First-principles data

1. oxygen vacancy in amorphous indium–gallium–zinc oxide (In:Ga:Zn atomic ratio 3:1:1), mean across samples: HISS + transition-state theory with r²SCAN prefactors (remark: a learned potential made the glass; not checked against measurements) log10 of the defect's diffusivity in cm²/s (charge +2, at 100 °C) -21.9, log10 of the defect's diffusivity in cm²/s (charge +2, at 200 °C) -17.4
2. H interstitial in amorphous In-W-O (In:W = 5:1), 165-atom model no. 2: HSE06 + transition-state theory with r²SCAN prefactors (remark: a learned potential made the glass; the activation energy is too high, to judge by measurements on In-Ga-Zn oxides) log10 of the defect's diffusivity in cm²/s (charge +1, at 100 °C) -23.5, log10 of the defect's diffusivity in cm²/s (charge +1, at 200 °C) -18.8, log10 of the defect's diffusivity in cm²/s (charge +1, at 300 °C) -15.7, log10 of the defect's diffusivity in cm²/s (charge +1, at 400 °C) -13.5
3. interstitial H in amorphous Ga2O3, 180-atom sample no. 5: HSE06 + transition-state theory with r²SCAN prefactors (remark: a learned potential made the glass; the activation energy is too high, to judge by measurements) log10 of the defect's diffusivity in cm²/s (charge +1, at 100 °C) -19.1, log10 of the defect's diffusivity in cm²/s (charge +1, at 200 °C) -15.3, log10 of the defect's diffusivity in cm²/s (charge +1, at 300 °C) -12.9, log10 of the defect's diffusivity in cm²/s (charge +1, at 400 °C) -11.2
4. H interstitial in amorphous In-Mg-O (In:Mg = 5:1), 145-atom model no. 3: HSE06 (relaxed in HSE06) + transition-state theory with r²SCAN prefactors (remark: a learned potential made the glass; the activation energy is too high, to judge by measurements on In-Ga-Zn oxides) log10 of the defect's diffusivity in cm²/s (charge +1, at 100 °C) -18.4, log10 of the defect's diffusivity in cm²/s (charge +1, at 200 °C) -14.8, log10 of the defect's diffusivity in cm²/s (charge +1, at 300 °C) -12.4, log10 of the defect's diffusivity in cm²/s (charge +1, at 400 °C) -10.7
5. H interstitial defect in a low-density amorphous InGaZnO₄ network (4.75 g cm⁻³), 168-atom model no. 7: DD-PBE0 + transition-state theory with r²SCAN prefactors (remark: a learned potential made the glass; the activation energy is too high, to judge by measurements) log10 of the defect's diffusivity in cm²/s (charge +1, at 100 °C) -19.9, log10 of the defect's diffusivity in cm²/s (charge +1, at 200 °C) -16.1, log10 of the defect's diffusivity in cm²/s (charge +1, at 300 °C) -13.7, log10 of the defect's diffusivity in cm²/s (charge +1, at 400 °C) -11.9
6. H interstitial in amorphous In-Ti-O (In:Ti = 5:1), 155-atom model no. 1: HISS + transition-state theory with r²SCAN prefactors (remark: a learned potential made the glass; the activation energy is too high, to judge by measurements on In-Ga-Zn oxides; the highest saddle's energy is only estimated) log10 of the defect's diffusivity in cm²/s (charge +1, at 100 °C) -21.8, log10 of the defect's diffusivity in cm²/s (charge +1, at 200 °C) -17.3, log10 of the defect's diffusivity in cm²/s (charge +1, at 300 °C) -14.3, log10 of the defect's diffusivity in cm²/s (charge +1, at 400 °C) -12.2
7. interstitial H in amorphous In-Si oxide (In:Si = 14:1), 152-atom sample no. 3: HISS + transition-state theory with r²SCAN prefactors (remark: a learned potential made the glass; the activation energy is too high, to judge by measurements on In-Ga-Zn oxides) log10 of the defect's diffusivity in cm²/s (charge +1, at 100 °C) -18.6, log10 of the defect's diffusivity in cm²/s (charge +1, at 200 °C) -15.0, log10 of the defect's diffusivity in cm²/s (charge +1, at 300 °C) -12.6, log10 of the defect's diffusivity in cm²/s (charge +1, at 400 °C) -10.9
8. oxygen vacancy in amorphous indium–gallium–zinc oxide (In:Ga:Zn atomic ratio 1:2:1), 171-atom model no. 3: HISS + transition-state theory with r²SCAN prefactors (remark: a learned potential made the glass; not checked against measurements; corrected for the glass's own relaxation) log10 of the defect's diffusivity in cm²/s (charge +2, at 100 °C) -22.8, log10 of the defect's diffusivity in cm²/s (charge +2, at 200 °C) -18.7, log10 of the defect's diffusivity in cm²/s (charge +2, at 300 °C) -16.0, log10 of the defect's diffusivity in cm²/s (charge +2, at 400 °C) -14.1
9. an O vacancy in amorphous In2O3, mean over samples: HISS + transition-state theory with r²SCAN prefactors (remark: a learned potential made the glass; not checked against measurements; some of HISS's saddles weren't converged) log10 of the defect's diffusivity in cm²/s (charge +2, at 100 °C) -19.5, log10 of the defect's diffusivity in cm²/s (charge +2, at 200 °C) -15.5, log10 of the defect's diffusivity in cm²/s (charge +2, at 300 °C) -13.0, log10 of the defect's diffusivity in cm²/s (charge +2, at 400 °C) -11.1
10. interstitial hydrogen in amorphous indium tin zinc oxide (In:Sn:Zn = 4:1:1), 150-atom model no. 5: HSE06 + transition-state theory with r²SCAN prefactors (remark: a learned potential made the glass; the activation energy is too high, to judge by measurements on In-Ga-Zn oxides) log10 of the defect's diffusivity in cm²/s (charge +1, at 100 °C) -17.8, log10 of the defect's diffusivity in cm²/s (charge +1, at 200 °C) -14.3, log10 of the defect's diffusivity in cm²/s (charge +1, at 300 °C) -12.0, log10 of the defect's diffusivity in cm²/s (charge +1, at 400 °C) -10.5
11. H interstitial in amorphous Sn-Zn-O (Sn:Zn = 1:2), 154-atom model no. 3: HSE06 + transition-state theory with r²SCAN prefactors (remark: a learned potential made the glass; the activation energy is too high, to judge by measurements on In-Ga-Zn oxides) log10 of the defect's diffusivity in cm²/s (charge +1, at 100 °C) -17.3, log10 of the defect's diffusivity in cm²/s (charge +1, at 200 °C) -13.9, log10 of the defect's diffusivity in cm²/s (charge +1, at 300 °C) -11.7, log10 of the defect's diffusivity in cm²/s (charge +1, at 400 °C) -10.2
12. interstitial hydrogen in amorphous indium gallium zinc oxide (In:Ga:Zn = 2:3:1), 174-atom model no. 6: HSE06 + transition-state theory with r²SCAN prefactors (remark: a learned potential made the glass; the activation energy is too high, to judge by measurements) log10 of the defect's diffusivity in cm²/s (at 100 °C, Fermi level at the conduction band minimum, with trapping at charge -1) -19.3, log10 of the defect's diffusivity in cm²/s (at 200 °C, Fermi level at the conduction band minimum, with trapping at charge -1) -15.6, log10 of the defect's diffusivity in cm²/s (at 300 °C, Fermi level at the conduction band minimum, with trapping at charge -1) -13.3, log10 of the defect's diffusivity in cm²/s (at 400 °C, Fermi level at the conduction band minimum, with trapping at charge -1) -11.6